Simulation summary

Sr3Al2O6 (R-3) was studied in DFT (r2SCAN), where its mean atomic volume equals 15.4 A^3/atom.
BaLa2MgO5 (Immm) was studied in DFT (r2SCAN), where its ρ equals 6.15 g/cm3, its ΔE vs. competing phases equals 20 meV per atom and its cohesive energy per atom equals 6.18 eV atom⁻¹.
Within hybrid DFT (HSE06), Ga27As26N (F-43m) is found to have a formation energy of -0.42 eV atom⁻¹.
Within DFT (r2SCAN), the (110) surface of PbLa3I3 (I4132) is found to have a surface formation energy of 0.38 J/m^2.
Within r²SCAN+D4, PtB (platinum monoboride) (R-3m) is found to have a total magnetic moment per atom of 0.00 μ_B/atom.
Ni3Cu2Al (P-3m1) was studied in DFT (PBEsol), where its calculated band-gap energy equals 0.00 eV.
Within DFT (r2SCAN), BiIn2Te3 (Immm) is found to have a formation energy of -0.31 eV atom⁻¹.
The (10-13) surface plane of La2Co2Te (P6_3/mmc) was studied in DFT (r2SCAN), where its surface formation energy equals 0.90 J/m^2.
Nb2Al3 (Fdd2) was studied in DFT (r2SCAN), where its ρ equals 5.45 g/cm3, its ΔE vs. competing phases equals 60 meV per atom, its cohesive energy per atom equals 5.10 eV atom⁻¹ and its DOS at the Fermi level equals 0.53 per eV per atom.
FeB-type LaCu was studied in DFT (r2SCAN), where its total magnetic moment per atom equals 0.00 μ_B/atom.
Y8ReSi7O28 (P1) was studied in DFT (r2SCAN), where its formation energy equals -3.34 eV atom⁻¹.
The (0001) surface plane of Ti2Ga (P6_3/mmc) was studied in DFT (r2SCAN), where its surface formation energy equals 1.82 J/m^2.
Within r²SCAN+D4, LiNO2·H2O (P2_1/c) is found to have a modulus of rigidity of 9 GPa and an E-modulus of 25 GPa.
A neutral Be-site vacancy in Pd2Be (I4/mmm) was studied in r²SCAN with the RPA's correction, where its formation energy of a neutral vacancy of the least electronegative element, including the random phase approximation correction equals 2.16 eV.
Within DFT (r2SCAN), TiNbN2 (Pmmn) is found to have a ρ of 6.95 g/cm3, a cohesive energy per atom of 6.73 eV atom⁻¹ and a DOS at the Fermi level of 0.36 per eV per atom.
SbTe2 (P21/m) was studied in r²SCAN+D4, where its total magnetic moment per atom equals 0.00 μ_B/atom.
Fe3GaSi2 (P6/mmm) was studied in DFT (PBEsol), where its mean atomic volume equals 13.0 A^3/atom.
Measurements on LaOF (CaF2 type, Fm-3m) find a density of 6 g/cm³ (X-ray density from lattice constants, X-ray diffraction). Within hybrid DFT (HSE06), cubic lanthanum oxyfluoride (F-43m) is found to have a calculated minimum direct band gap of 6.74 eV, a calculated E_gap with SO coupling of 6.67 eV, a ρ of 6.13 g/cm3 and a ΔE vs. competing phases of 60 meV per atom.
The (010) surface plane of FePt5 (Cmmm) was studied in DFT (r2SCAN), where its surface formation energy equals 1.87 J/m^2.
Within DFT (r2SCAN), the (10-11) surface plane of CaAl2Si2-type BaMg2As2 is found to have an ionisation energy of 3.80 eV.
Within DFT (r2SCAN), Sc16PdCu32Ga15 (Im-3m) is found to have a modulus of rigidity of 42 GPa and an E-modulus of 112 GPa.
Ba3GaN3 (P6_3/m) was studied in the study of doping limits (r²SCAN+rVV10, against HSE06's band edges), where its n-type Fermi-level pinning position below the conduction band edge equals -0.93 eV and its p-type pinning level E_pin − E_VBM equals 0.86 eV.
Within a fit to the RPA's screening (on r²SCAN's bands), NaBiS2 (sodium bismuth sulfide) (R-3m) is found to have an inverse screening length μ of 1.19 Å⁻¹.
Within DFT (r2SCAN), the (110) surface plane of AgGe32Si31 (P-43m) is found to have a surface formation energy of 1.34 J/m^2.
Within r²SCAN+rVV10, Hg7Cd8PtTe8S8 (P1) is found to have a ρ of 6.72 g/cm3, a ΔE vs. competing phases of 130 meV per atom and a cohesive energy per atom of 2.45 eV atom⁻¹.
Within G0W0 from r²SCAN (with r²SCAN's spin-orbit coupling added), Sn5O6 (P21/c) is found to have a calculated lowest direct energy gap at the G0W0 level including spin–orbit interaction of 2.73 eV and a calculated difference between the direct and fundamental band gaps (G0W0+SOC) of 0.11 eV.
Cd2GeO4 (Pnma) was studied in derived from a search for surface states (r²SCAN), where its semi-local surface gap normalised to the bulk value, Eg,surf/Eg,bulk equals 97 %.
Within DFT (r2SCAN), LaNiRuGe2 (P4/nmm) is found to have a calculated band-gap energy of 0.00 eV.
The (11-21) surface plane of ZrNiAl (P-62m) was studied in DFT (r2SCAN) (remark: on the NiAl side of (11−21), next to Ni), where its r²SCAN barrier height ΔE‡ for dissociating adsorbed H2 equals 0.01 eV and its r2SCAN transition-state energy for H2 dissociation equals -0.53 eV.
Y2C3 (yttrium sesquicarbide) (I-43d) was studied in DFT (r2SCAN), where its total magnetic moment per atom equals 0.00 μ_B/atom.
Ta6W5Ir (Immm) was studied in r²SCAN+rVV10, where its mean atomic volume equals 16.5 A^3/atom.
A H interstitial defect in K3ReN3 (P2_1/c) was studied in r²SCAN, against HSE06's band edges, where its donor depth below Ec equals 1.49 eV, its min(ET − EV, EC − ET) for the deepest defect level equals 1.25 eV and its acceptor ionization energy ΔEA from the valence band edge equals 1.25 eV.